Simulation summary

LaCO (space group C2/m) by r2SCAN => per cent change in a-axis length for a unit-cell volume change of 1 per cent 0.14, axial strain εb (%) at a volume strain of 1% 0.35, percent change in lattice parameter c per 1% change in volume 0.46
Dy2O2Te (space group I4/mmm) by r2SCAN => per cent change in a-axis length for a unit-cell volume change of 1 per cent 0.27, percent change in lattice parameter c per 1% change in volume 0.46
EuSn (space group Cmcm) by r2SCAN => per cent change in a-axis length for a unit-cell volume change of 1 per cent 0.37, axial strain εb (%) at a volume strain of 1% 0.31, percent change in lattice parameter c per 1% change in volume 0.31
M-YTaO4 (space group C2/c) by r2SCAN => per cent change in a-axis length for a unit-cell volume change of 1 per cent 0.29, axial strain εb (%) at a volume strain of 1% 0.46, percent change in lattice parameter c per 1% change in volume 0.24